First-principles data

| compound | space group | theory | result |
|---|---|---|---|
| Mn4NiPd5 | C2/m | DFT-r2SCAN | net moment 0.00 μB/atom |
| Sb₂Te | Cmcm, No. 63 | r²SCAN+rVV10 | energy of formation 0.01 eV/atom |